First-principles data

When HfCl4 adsorbed on a full inhibitor layer of aniline (bound by aniline + OH* → C6H6N* + H2O; 4.6 per nm²) on hydroxylated m-HfO₂(-111) (2.3 terminal OH/nm², 2.3 bridging OH/nm²) (1.31 nm² cell) is calculated with transition-state theory on ωB97M-V//r2SCAN+rVV10 (remark: not checked against measurements; with estimated vibrations), the log10 of the rate constant of molecular desorption in s⁻¹ (150 °C) is 12.5.

We ran transition-state theory on r2SCAN+rVV10 on tris(dimethylamino)silane adsorbed on a full inhibitor layer of butanethiol (bound by BuSH → C4H9S* + ½ H2; 5.7 per nm²), less one molecule per cell, on bare (0001) face of ruthenium (1.57 nm² cell) (remark: not checked against measurements; with estimated vibrations) and found that its log10 of the rate constant of molecular desorption in s⁻¹ (150 °C) is 12.5.

We ran transition-state theory on ωB97M-V//r2SCAN+rVV10 on tricarbonyl(trimethylenemethane)ruthenium adsorbed on a full inhibitor layer of 1,3-diisopropylimidazol-2-ylidene (bound by IiPr + H* → C9H17N2*; 0.7 per nm²) on amorphous SiO₂ with a methylated surface, used as a model of SiOCH, having 2.8 Si-CH₃ and 1.4 OH per square nanometer (1.45 nm² cell) (remark: not checked against measurements; one patch of a glass that a learned potential made; the slab may have a lower form; with estimated vibrations) and found that its log10 of the rate constant of molecular desorption in s⁻¹ (150 °C) is 11.7 and its log10 of the rate constant of molecular desorption in s⁻¹ (250 °C) is 12.8.

When tetrakis(dimethylamido)molybdenum adsorbed on a full inhibitor layer of butanethiol (bound by BuSH → C4H9S* + ½ H2; 6.1 per nm²) on bare W(110) (1.48 nm² cell) is calculated with transition-state theory on optB88-vdW//r2SCAN+rVV10 (remark: not checked against measurements; with estimated vibrations), the log10 of the rate constant of molecular desorption in s⁻¹ (150 °C) is 12.6.

When tetrakis(dimethylamido)hafnium adsorbed on a full inhibitor layer of 3-hexyne (bound by hexyne + H* → C6H11*; 3.1 per nm²), less one molecule per cell, on TiN(111) with θ(O) = 1 at the next N sites and θ(H) = 1/3 on top of the O (1.62 nm² cell) is calculated with transition-state theory on optB88-vdW//r2SCAN+rVV10 (remark: not checked against measurements; with estimated vibrations), the log10 of the rate constant of molecular desorption in s⁻¹ (150 °C) is 10.5 and the log10 of the rate constant of molecular desorption in s⁻¹ (250 °C) is 12.2.

When tricarbonyl(trimethylenemethane)ruthenium adsorbed on a full inhibitor layer of (dimethylamino)trimethylsilane (bound by SiMe3(NMe2) → SiC5H14N* + ½ H2; 1.9 per nm²) on bare Cu(110) (1.08 nm² cell) is calculated with transition-state theory on rev-vdW-DF2//r2SCAN+rVV10 (remark: not checked against measurements; with estimated vibrations), the log10 of the rate constant of molecular desorption in s⁻¹ (150 °C) is 12.4.

When Si3H8 adsorbed on chlorine-passivated Si₀.₅Ge₀.₅(100)-(2×1) surface with a single Cl on every dimer atom (1.22 nm² cell) is calculated with transition-state theory on ωB97M-V//r2SCAN+rVV10 (remark: not checked against measurements; one random arrangement of the alloy), the log10 of the rate constant of molecular desorption in s⁻¹ (150 °C) is 12.9.